Calculated properties

r²SCAN predicts that La2Sc4Ge3O2 [I4/mmm, No. 139] has a unit-cell parameter a of 4.325 Å and a cell length c of 23.79 Å.

r²SCAN gives the neutral V_Co defect (11-fold site) in Fe2Co3Pt [P-3m1, No. 164] (36-atom host supercell) a density of states within about 0.4 eV of the Fermi energy of 0.673 states/eV per atom, a DOS spin polarization near E_F of -60.09 %, a total magnetization of the cell of 69.96 μB and a maximum spin magnetic moment on a single atom of 3.176 μB.